Computed values

lithium magnesium fluoride LiMgF3 in R3c, No. 161, (01-12) facet by r²SCAN -> surface formation energy 0.89 J/m²
SnSiS4(112) slab in I-4, No. 82 by r²SCAN -> surface formation energy 0.41 J/m²
titanium vanadium carbide Ti2V2C3 in R-3m, No. 166, (01-12) facet by r2SCAN+rVV10 -> surface formation energy 2.96 J/m²
CaYIn intermetallic in P6_3/mmc, No. 194, (0001) facet by r²SCAN -> surface formation energy 0.88 J/m²
Sc4AgCd3 in P4/mmm, (111) surface by r²SCAN -> surface formation energy 1.33 J/m²
Zr9O2N4(10-3) slab in C2/m, No. 12 by PBEsol -> surface formation energy 1.69 J/m²
La3Ga4 in R-3, (3-2-12) surface by r²SCAN -> surface formation energy 0.88 J/m²
calcium zinc phosphide CaZn2P2 in P-3m1, No. 164, (10-11) facet by r²SCAN -> surface formation energy 0.55 J/m²
La2Cu2Ag in Cmmm, (010) surface by LDA -> surface formation energy 1.07 J/m²
calcite-type aluminium orthoborate(10-14) slab by r²SCAN -> surface formation energy 1.06 J/m²
dipotassium tritelluride(011) slab in Pnma, No. 62 by r2SCAN+rVV10 -> surface formation energy 0.25 J/m²
bismuth orthoniobate(101) slab in Pnna, No. 52 by r²SCAN -> surface formation energy 0.71 J/m²
zirconium niobium antimonide ZrNbSb in Pnma, No. 62, (001) facet by r²SCAN -> surface formation energy 1.68 J/m²
CsPI3(11-1) slab in P2_1/c, No. 14 by r2SCAN+rVV10 -> surface formation energy 0.22 J/m²
strontium hafnium nitride SrHf2N3 in P-3m1, No. 164, (10-12) facet by r²SCAN -> surface formation energy 1.18 J/m²
zirconium gallium carbide Zr4GaC2 in Cmcm, No. 63, (131) facet by PBEsol -> surface formation energy 2.14 J/m²
zirconium copper silicide Zr4CuSi in P4/mcc, No. 124, (112) facet by r²SCAN -> surface formation energy 1.87 J/m²
La2Rh2Cd in P4/mbm, (001) surface by LDA -> surface formation energy 1.06 J/m²
dysprosium indium germanide Dy2InGe2 in P4/mbm, No. 127, (210) facet by r²SCAN -> surface formation energy 0.88 J/m²
Fe2Pt3Al intermetallic in P4/mmm, No. 123, (001) facet by r²SCAN -> surface formation energy 2.11 J/m²
TiRh4Be3 intermetallic in P4/mmm, No. 123, (100) facet by r²SCAN -> surface formation energy 2.48 J/m²
lanthanum carbide La2C in R-3m, No. 166, (10-17) facet by r²SCAN -> surface formation energy 0.68 J/m²
Co17Ni12 intermetallic in I-43m, No. 217, (100) facet by r²SCAN -> surface formation energy 2.26 J/m²
lanthanum copper silicide LaCuSi in P6_3/mmc, No. 194, (20-23) facet by r²SCAN -> surface formation energy 1.21 J/m²
Li9SrPd3 intermetallic in C2/m, No. 12, (021) facet by r2SCAN+rVV10 -> surface formation energy 0.66 J/m²
half-Heusler MnNiSb(111) slab by r²SCAN -> surface formation energy 1.38 J/m²
strontium gallium sulfide Sr8Ga16S31 in P1, No. 1, (001) facet by r²SCAN -> surface formation energy 0.52 J/m²
titanium tantalum germanide Ti4TaGe3 in I4/mcm, No. 140, (411) facet by r²SCAN -> surface formation energy 2.03 J/m²
Ba2(CN2)F2 in P-3m1, (01-12) surface by r²SCAN -> surface formation energy 0.43 J/m²
potassium lead oxide K2Pb2O3 in I2_13, No. 199, (301) facet by r2SCAN+rVV10 (remark: may be polar) -> surface formation energy 0.66 J/m²
Ti2Ge3Si(102) slab in Pmma, No. 51 by PBEsol -> surface formation energy 1.43 J/m²
barium cadmium niobate(01-12) slab in P-3m1, No. 164 by r²SCAN -> surface formation energy 0.85 J/m²